Simulation summary

Crystal & Theory & Remark & Result \\
\hline
SrCN2(01-12) deposited on ScAlN2(110) [wurtzite (10-10)] & r²SCAN+rVV10 & - & work of separation 1.20 J/m²; shortest distance across 1.98 Å; interface dipole -0.88 eV \\
RhSn2 on a ZnO(0001) substrate & r²SCAN with HSE06 band edges & this method failed its lab check & electron barrier -0.23 eV; hole barrier 2.73 eV \\
cubic NbN(100) deposited on SiGe(110) & r²SCAN+rVV10 & this method failed a lab check: work of separation & work of separation 1.78 J/m² \\
film of NiAl(110) on Ti5Si3(10−10) (Mn5Si3 type) & r²SCAN+rVV10 & - & work of separation 4.12 J/m²; work of adhesion (at most twice the metal's surface energy) 4.00 J/m²; contact angle 0 degrees; spacing 1.73 Å \\